[r2SCAN] TiSi in Cmmm (remark: without LO-TO splitting): maximum zone-center phonon frequency (no LO-TO splitting) = 367 1/cm
[PBEsol] rhombohedral Al2Ga2NP3 in R3m, under 3 GPa: volume = 17.5 A^3/atom